Compound; Symmetry; Case; Method; Remark; Result
InAl₂PSb₂; Cm, No. 8; -; GGA-PBEsol; -; density of electronic states g(E) within roughly 0.4 eV on either side of the Fermi level 0.071 states/eV per atom
Zr₄Ti₂NbN₇; R-3m, No. 166; C-on-N substitution (C_{N}) (site 3 of 4), with 14.3% carbon; r²SCAN; -; density of electronic states g(E) within roughly 0.4 eV on either side of the Fermi level 0.360 states/eV per atom
Sc3RhIn3Sn2; P31m; -; HSE; -; density of electronic states g(E) within roughly 0.4 eV on either side of the Fermi level 0.335 states/eV per atom
RhCoZnGa; F-43m, No. 216; -; SOGGA11; -; density of electronic states g(E) within roughly 0.4 eV on either side of the Fermi level 0.743 states/eV per atom
Ba2V5O9; P4/mmm; neutral O vacancy (site 4 of 4), 32-atom cell; r²SCAN; doubtful; "density of electronic states g(E) within roughly 0.4 eV on either side of the Fermi level 0.388 states/eV per atom; spin polarization ratio near the Fermi energy 53.09 %; total magnetization of the cell 5.249 Bohr magnetons; highest spin moment of any atom 1.095 Bohr magnetons"
ZnCo₅Al₃Si₆; C2/m, No. 12; pair arrangement: intermediate; GGA-PBEsol; -; density of electronic states g(E) within roughly 0.4 eV on either side of the Fermi level 0.254 states/eV per atom
Ni3InSn2; P6/mmm; Pb substituting for In, 1 in 6; BEEF-vdW; -; density of electronic states g(E) within roughly 0.4 eV on either side of the Fermi level 0.495 states/eV per atom
Ta₂WN₃; P-6m2, No. 187; -; r2SCAN+SOC; -; density of electronic states g(E) within roughly 0.4 eV on either side of the Fermi level 0.313 states/eV per atom